Simulation summary

With r2SCAN+rVV10, we obtain for a surface Zn atom (bonded to O and 2 F, and to N of the adsorbate; 0.2 Å below the adsorbate-free surface's top heavy atom) beside intact adsorbed SiMe2(NMe2)2 on fluorinated hexagonal (wurtzite) ZnO(10-10) with a surface F density of 11.9 nm⁻² (coverage 0.75 per nm²) (remark: the surface is metastable, as it has a lower form; a bond of the surface opens) a length of the Zn–O bond of 1.93 Å, a min. Zn-F bond distance of 1.99 Å, a largest bonded Zn–F distance of 2.00 Å and a Zn(surface)-N(adsorbate) bond distance of 2.10 Å.